DFT results

α-cristobalite SiO$_{2}$(101) surface with 4.9 single silanol groups per nm², surface O atom (bonded to Si, and to Hf of the adsorbate; 0.3 Å below the adsorbate-free surface's top heavy atom) beside the adsorbed product of the step O-Hf(NEt2)3* → O-Hf(NHEt)(NEt2)2* + CH2=CH2 (earlier: Hf(NEt2)4 binds at O-H and loses NEt2 as HNEt2), coverage = 0.61/nm2 by r2SCAN+rVV10 (remark: the product may have lower forms) => O-Si bond distance 1.59 angstrom, distance from surface O to the bonded Hf atom of the adsorbate 1.98 angstrom